Computed values

Within GGA-PBEsol, Bi2O2S (I4/mmm, No. 139) (cell parameters taken from Bi2O2Se) (remark: doubtful) is found to have a harmonic average of the effective mass of holes over crystal directions of 0.682 m_0.
Within GGA-PBEsol, Sr3ZrTi2O9 (P4/mmm, No. 123) (ε_biax = +2% in the (110) plane, all other strains zero) (remark: doubtful) is found to have a harmonic average of the effective mass of holes over crystal directions of 1.742 m_0.
Within mBJ, KLiTa2O6 (R3) (remark: doubtful) is found to have a harmonic average of the effective mass of holes over crystal directions of 2.247 m_0.
Sc2In2AlN5 (Imm2, No. 44) (+6.75% shear deformation between [100] and [010]) was studied in DFT-LDA, where its harmonic average of the effective mass of holes over crystal directions equals 0.442 m_0.